bare Si(100), with buckled dimers (p(2×2)), C atom (in CH3; bonded to 3 H, and to Si of the surface) of reacted ZnMe2 (split into CH3Zn (on Si) and CH3 (on Si)), coverage 0.85 per nm² / r2SCAN+rVV10 (remark: other products may be lower) / bond length C-H: 1.09 Å / bond length C-Si (to the surface): 1.89 Å / height above the adsorbate-free surface's top heavy atom: 1.5 Å
bare Cu(111) surface, C atom (bonded to H, 2 C and Hf; one of 10 alike) of intact adsorbed HfCp2Cl2, adsorbed at a surface density of 1.14 × 10¹⁴ per cm² / r2SCAN+rVV10 / bond length C-H: 1.08 Å / bond length C-C: 1.41 Å / bond length C-Hf: 2.51 Å / height above the adsorbate-free surface's top heavy atom: 3.3 Å